Within HSE06, interstitial H in amorphous In-Ga-Zn oxide (In:Ga:Zn = 2:2:1) (168-atom sample no. 6, Fermi level at the conduction band minimum, against ½H2) (remark: a learned potential made the glass; not checked against measurements) is found to have a formation energy of the most favorable site in the +1 charge state of -1.11 eV and a ΔE_f(q = -1) at the lowest-energy site, with q = -1 limited to the hydride of 0.48 eV. Br on O's site in monoclinic HfO2 (P21/c) (on the O site with 3 Hf neighbours at a mean 2.08 Å, net spin 1 μB at charge +2 and 0 μB at charge +1) was studied in HSE06 + one-dimensional multiphonon theory (remark: it has rearranged away from the named sites; one charge is never the lowest (negative U); the host also self-traps holes; from an extrapolated curve; such values missed their lab check badly, and real capture can be far faster), where its hole-capture cross section of the +1 charge state at 300 K, direct multiphonon process equals 5e-18 cm², its hole-capture cross section of the +1 charge state at 150 K, direct multiphonon process equals 3.3e-19 cm², its hole-capture cross section of the +1 charge state at 450 K, direct multiphonon process equals 1.7e-17 cm², its direct multiphonon rate coefficient for hole capture at T = 300 K into the defect with initial charge q = +1 equals 3.3e-11 cm³/s and its apparent activation energy E_σ for hole capture at charge +1, from the cross-section near 300 K equals 0.09 eV. Within HSE06 on r²SCAN geometries, a Ga atom (bonded to 4 O; 3.93 Å from the defect) at an O vacancy (charge +2; the missing O was bonded to 2 In, 1 Ga and 1 Zn; nearest metals Ga at 2.2 Å, In at 2.3 Å, In at 2.6 Å, Zn at 3.7 Å and Zn at 3.7 Å) in InGaZnO4 (amorphous, low density, 5.53 g/cm³) (remark: such values missed their lab check; a learned potential made the glass; includes a lasting rearrangement of the glass) is found to have a C_Q (e²qQ/h) of ⁷¹Ga of 23.7 MHz. a neutral Ar atom interacting with a neutral Ca atom in vacuum (lowest-energy state found, separate α and β spatial orbitals) was studied in scalar-relativistic r²SCAN, where its expectation value of S² at a separation of 1.8 Å equals 0.00, its expectation value of S² at a separation of 2 Å equals 0.00, its expectation value of S² at a separation of 2.2 Å equals 0.00, its expectation value of S² at a separation of 2.4 Å equals 0.00, its expectation value of S² at a separation of 2.6 Å equals 0.00 and its expectation value of S² at a separation of 2.8 Å equals 0.00.